Calculated properties

Crystal  Theory  Remark  log10 k_f(200 °C) in s⁻¹  log10 k_f(300 °C) in s⁻¹  log10 k_f(400 °C) in s⁻¹  Reactive sticking coefficient at 300 °C (log10)
the reaction WOCl4* → WCl4* + O* on Si-terminated tetragonal WSi2(112)  harmonic transition-state theory on rev-vdW-DF2  this method missed its lab check on barriers; the surface itself rearranges; a lower path, on which other bonds change too, may exist; a reactant or product has no intact minimum  1.7  3.6  5.0  0.0